First-principles data

At the HSE06 level, substitutional Co (CoB) (7-fold site) in α-boron (substituted fraction x = 1/48) (remark: doubtful: it includes the strain energy of another functional's geometry) shows a ΔE_sub of 1.55 eV.
According to HSE06, a (010)-oriented surface of Hg2Zn3Se4Te (R3m) (8.4 Å thin film) has a CBM depth below vacuum of 4.14 eV.